Computed values

α-cristobalite SiO2(101) slab terminated by 4.9 single Si–OH groups per nm² of surface, etch step (*NH)2(*O)SiF + H(g) → (*NH)2SiHF + *O• (H• breaking the Si-O back bond, from the Si side; NH in place of two of the site's O neighbours), periodic slab with a lateral area of 1.63 nm²; rev-vdW-DF2//r2SCAN+rVV10 (remark: not checked against measurements); adsorption energy ΔE_ads of the unreacted species (more negative = more strongly bound) -0.09 eV; energy of reaction (infinitely separated reactants to product) 1.84 eV